Computed values

Formula; Theory; Result
cubic ScNiSb (110)/cubic Mg3P2 (110) heterointerface; r2SCAN+rVV10 with HSE06 band edges; "band offset VBM(ScNiSb) − VBM(Mg3P2) 2.22 eV; band offset CBM(ScNiSb) − CBM(Mg3P2) 0.347 eV"
F-43m HfPdSn(100) on F-43m ZnTe(100), fit 2; r2SCAN+rVV10 with HSE06 band edges; "band offset VBM(HfPdSn) − VBM(ZnTe) 0.926 eV; band offset CBM(HfPdSn) − CBM(ZnTe) -0.527 eV"
cubic ScPdSb (110)/cubic BN (110) heterointerface; r2SCAN+rVV10 with HSE06 band edges; "band offset VBM(ScPdSb) − VBM(BN) 3.28 eV; band offset CBM(ScPdSb) − CBM(BN) -2.11 eV"
P4/nmm NaMgAs(001) on P63/mmc MoTe2(0001), fit 2; r2SCAN+rVV10 with HSE06 band edges; "band offset VBM(NaMgAs) − VBM(MoTe2) 0.810 eV; band offset CBM(NaMgAs) − CBM(MoTe2) 1.36 eV"